{"compound": "Si₂CGe", "space_group": "P6₃mc, no. 186", "method": "DFT-PBEsol", "lattice constant a [Å]": 3.436, "lattice constant c [Å]": 11.86, "density [g/cm³]": 3.857, "mean distance to the nearest neighbour [Å]": 2.039, "shortest distance between two atoms [Å]": 1.914}